Computed values

Ti4Zn3Al2 intermetallic in C2/m | DFT-r2SCAN | mean Bader basin volume (Ti): 12.8 Å³ | mean Bader basin volume (Zn): 18.6 Å³ | mean Bader basin volume (Al): 17.2 Å³